Computed values

Within HSE, MoRuNi2 (I-4m2) is found to have a min. optical phonon freq. at Γ (imag. as negative) of 124.9 cm⁻¹. Within HSE, Cu₃Ir₂Pt (P6̄m2) (lattice fixed to that of PtNi₂Cu₃) is found to have a min. optical phonon freq. at Γ (imag. as negative) of 49.27 cm⁻¹. Within r²SCAN, CrMoV₂ (Fm3̄m) (+0.75% uniaxial deformation along [110]) is found to have a min. optical phonon freq. at Γ (imag. as negative) of 239.9 cm⁻¹. ordered Ga₀.₇₅Al₀.₂₅P₀.₂₅As₀.₇₅ (R3m) (ε_biax = +2.4% in the (112̄0) plane) was studied in GGA-PBEsol, where its min. optical phonon freq. at Γ (imag. as negative) equals 50.13 cm⁻¹.